MgInBr2Cl (space group P4/mmm) was studied in HISS (remark: doubtful: it includes the strain energy of another functional's geometry), where its excess enthalpy over a mechanical mixture of Pm-3m MgInCl3 and Pm-3m MgInBr3 equals -4.732 meV per atom.